Computed values

| Crystal | Space group | Case | Method | Remark | Result |
|---|---|---|---|---|---|
| orthorhombic AuNaRbSb | Ama2 | - | EV93 | doubtful | average ε∞ 8.379; directionally averaged long-wavelength refractive index 2.895 |
| rhombohedral Cs3F6Rh | R-3 | - | PBEsol | - | average ε∞ 2.617; directionally averaged long-wavelength refractive index 1.618; linear birefringence (e-ray index minus o-ray index) 0.007 |
| monoclinic Ac3LuO6 | Cm | - | r2SCAN | - | average ε∞ 4.123; directionally averaged long-wavelength refractive index 2.030 |
| trigonal CSn | P3m1 | +2.4% biaxial strain in the (0001) plane | r²SCAN+D3(BJ)-ATM | doubtful | average ε∞ 10.05; directionally averaged long-wavelength refractive index 3.170 |